Computed values

Ru diffusion along the coincidence-site-lattice interface between Cu(111) and Ta-terminated WC-structured TaN(0001), 4:3 supercell match, relative rotation 30°, with the strain (-0.6% and -0.6%) applied to TaN
functional: DFT-r2SCAN
remark: this method missed its lab check; an idealized interface
energy of the substitutional Ru above the most stable state of Ru there: 0.00 eV